Computed values

Task: estimate the r2SCAN+rVV10 result for the band of the bend of CH bonded to two C and Pt (mixed with the C-C stretch of CH bonded to two C and Pt; the 4th highest in wavenumber of 6 such; one mode per cell) at the reacting site after the step Pt(MeCp)Me3 → C9H15Pt* + H* (Pt(MeCp)Me3 dissociates at a C-H bond of the ring's methyl) on p(2×2)-O on Ir(111) at a quarter monolayer in fcc hollows (simulation cell of 1.0 nm²) (remark: the product may have lower forms).
Answer: contribution of the assigned motion to the band 52 %

Task: estimate the r2SCAN+rVV10 result for the band of the Zn-O stretch of O bonded to Hf and Zn (the higher in wavenumber of 2 such; one mode per cell) at the reacting site after the step Hf-O-H* + ZnEt2 → Hf-O-ZnEt* + C2H6 (earlier: HfCl4 binds at O-H and loses Cl as HCl, then H2O replaces the grafted group's Cl with OH, releasing HCl (three times)) on SiO2(101) (α-cristobalite, 4.9 single silanols/nm²) (simulation cell of 1.6 nm²) (remark: the product may have lower forms; less sure, as it couples to atoms that were held).
Answer: contribution of the assigned motion to the band 42 %

Task: estimate the r2SCAN+rVV10 result for the band of the antisymmetric stretch of H bonded to Hf and Si (mixed with the symmetric stretch of H bonded to Hf and Si; the higher in wavenumber of 2 such; one mode per cell) at the reacting site after the step O-H* + SiH3(NSi2H6) → O-SiH3* + disilazane on hydroxylated monoclinic HfO2(-111), with 2.3 terminal OH and 2.3 bridging OH per nm² (1.3 nm² cell) (remark: the product may have lower forms).
Answer: contribution of the assigned motion to the band 63 %

Q: What does r2SCAN+rVV10 give for the band of the bend of OH bonded to Ga (mixed with the Mo-O stretch of OH bonded to Mo; one mode per cell) at the reacting site after the step O-MoO2Cl* + H2O → O-MoO2(OH)* + HCl (earlier: MoO2Cl2 binds at O-H and loses Cl as HCl) on amorphous InGaZnO4 with 6.9 OH per nm² (1.2 nm² cell) (remark: one small patch, and a learned potential made the glass; the product may have lower forms)?
A: The contribution of the assigned motion to the band is 39 %.

Task: estimate the r2SCAN+rVV10 result for the band of the rock of CH3 bonded to C (mixed with the C-C stretch of CH3 bonded to C; the higher in wavenumber of 2 such; 2 modes per cell) at the reacting site after the step N-H* + Hf(NEtMe)4 → N-Hf(NEtMe)3* + HNEtMe on NH2/H-terminated Si(100)-(2×1) (one of each per dimer, all NH2 on the same side of the dimer row) (simulation cell of 1.2 nm²) (remark: the product may have lower forms).
Answer: contribution of the assigned motion to the band 33 %

Q: What does r2SCAN+rVV10 give for the band of the skeletal bend at N bonded to two C and two Mo (mixed with the rock of CH3 bonded to N; symmetric Mo-N stretch of N bonded to two C and two Mo; one mode per cell) at the reacting site before the step NMe2* → MeN=CH2* + H* (earlier: NMe2 is adsorbed alone) on pristine Mo(110) slab (simulation cell of 1.1 nm²)?
A: The contribution of the assigned motion to the band is 49 %.